Calculations on Ni6Ag2SnPb11 (Pm) with HSE12 yield a mean atomic volume of 22.1 Å³ per atom.